Crystal  System  Method  Remark  Ionization potential [eV]
HfVS4  sheet, +4% biaxial strain in its plane  MS2  -  6.37
BiSbSe$_{2}$Te  nanosheet, +4% uniaxial strain along the shortest lattice vector, other dimensions fixed  PBE+D3(BJ)  -  5.65
BiSb3Se4Te2  sheet, +0.8% biaxial strain in its plane  GGA-PBE  -  5.64
InGaS2  sheet  HSEsol  doubtful  7.14
ZrSeTe  nanosheet  HSE  doubtful  6.07
ordered Hf$_{0.5}$Ti$_{0.5}$S$_{2}$  nanosheet  HSE  -  6.66
As2Te3  sheet, +1.5% uniaxial strain along a shortest lattice vector  GGA-PBEsol  -  4.83
PtZrSnSe$_{6}$  nanosheet  r2SCAN+SOC  -  5.92
PbTe  nanosheet  HSE06@PBE  -  4.60
ZrTi2S6  sheet  vdW-DF-cx  -  6.01
BiSbSeTe$_{2}$  nanosheet  DFT-LDA  -  5.31
TiSeTe  nanosheet, lattice fixed to that of ZrSeTe  r²SCAN  doubtful  5.21
GaN  sheet  HSE06@PBE  -  6.19
Bi$_{2}$Sb$_{2}$SeTe$_{5}$  nanosheet  HSE06+D3(BJ)  -  5.37
Zr$_{2}$S$_{2}$SeTe  nanosheet, +1.5% in-plane biaxial strain  GGA-PBE  -  5.14
Sn$_{3}$ZnO$_{4}$  nanosheet, +4.5% in-plane biaxial strain  r2SCAN+rVV10  doubtful  5.43